Calculated properties

PBEsol predicts that InK$_{4}$Br$_{5}$ in I4/m, No. 87 has a hole conductivity effective mass (directional harmonic mean) of 0.717 m_e, a G$_{Hill}$ of 7.69 GPa, a polycrystalline Young's modulus (Hill) of 19.96 GPa, an elastic modulus C$_{11}$ of 34.11 GPa, an elastic modulus C$_{12}$ of 9.87 GPa and an elastic modulus C$_{13}$ of 5.45 GPa. LDA+U predicts that ZnSrBaTeO$_{6}$ in F$\bar{4}$3m, No. 216 (remark: doubtful) has a hole conductivity effective mass (directional harmonic mean) of 1.101 m_e. PBEsol+D3(BJ) gives Cd4S2SeTe in I-42m a hole conductivity effective mass (directional harmonic mean) of 0.176 m_e. r2SCAN predicts that Fr4K2I5Br in C2/m (remark: doubtful) has a hole conductivity effective mass (directional harmonic mean) of 1.516 m_e. rVV10 predicts that WMoSe$_{2}$Te$_{2}$ in P$\bar{6}$m2, No. 187 (remark: doubtful) has a hole conductivity effective mass (directional harmonic mean) of 0.997 m_e. r2SCAN+D3(BJ) predicts that Ga$_{3}$AlCdZnO$_{8}$ in P$\bar{1}$, No. 2 (remark: doubtful) has a hole conductivity effective mass (directional harmonic mean) of 1.938 m_e. r2SCAN+D4 gives AlZnMgCuTe$_{4}$ in I$\bar{4}$, No. 82 a hole conductivity effective mass (directional harmonic mean) of 0.410 m_e and a highest Γ-point phonon frequency of the simulation cell of 305.1 cm-1. r2SCAN+D3(BJ) predicts that Na2YScSe4 in P2/m has a hole conductivity effective mass (directional harmonic mean) of 0.439 m_e. r2SCAN gives HgCaSrF$_{6}$ in Imm2, No. 44 (remark: doubtful) a hole conductivity effective mass (directional harmonic mean) of 3.555 m_e. LDA gives Al$_{3}$P$_{2}$N in I$\bar{4}$m2, No. 119 (remark: doubtful) a hole conductivity effective mass (directional harmonic mean) of 0.376 m_e. LDA gives NaAsSe$_{2}$ in R$\bar{3}$m, No. 166 (remark: doubtful) a hole conductivity effective mass (directional harmonic mean) of 0.543 m_e. r2SCAN predicts that InAlMgS$_{4}$ in P222, No. 16 has a hole conductivity effective mass (directional harmonic mean) of 1.334 m_e, a highest Γ-point phonon frequency of the simulation cell of 458.2 cm-1 and an alloy formation enthalpy from the P$\bar{4}$2m parent compounds MgIn$_{2}$S$_{4}$ and MgAl$_{2}$S$_{4}$ of -4.228 meV atom⁻¹. PBEsol+U predicts that BVO$_{4}$ in I4$_{1}$/amd, No. 141 has a hole conductivity effective mass (directional harmonic mean) of 1.828 m_e. HSE06 predicts that SrBaPBr in R3m, No. 160 (remark: doubtful) has a hole conductivity effective mass (directional harmonic mean) of 2.848 m_e. r2SCAN predicts that SrGaTaO5 in C2/c has a hole conductivity effective mass (directional harmonic mean) of 2.589 m_e. r2SCAN gives Hg$_{2}$Cd$_{3}$MgSe$_{6}$ in P3m1, No. 156 a hole conductivity effective mass (directional harmonic mean) of 0.161 m_e.